Q: What does hybrid DFT (HSE06) give for SrLiP (P4/nmm, no. 129)?
A: The theoretical smallest direct gap is 1.526 eV.

Q: What does GW (G0W0@HSE06) give for HfTlS2Cl (P2_1/m, no. 11) (-1.5% uniaxial strain along [010])?
A: The theoretical smallest direct gap is 2.697 eV.

Task: estimate the hybrid DFT (HSE06) result for SrCaCdTeO6 (Cm).
Answer: theoretical smallest direct gap 3.648 eV and hole mass (harmonic mean over directions) 1.218 m_e

Task: estimate the N12 result for Ba4PCl5 (Immm, no. 71).
Answer: theoretical smallest direct gap 1.801 eV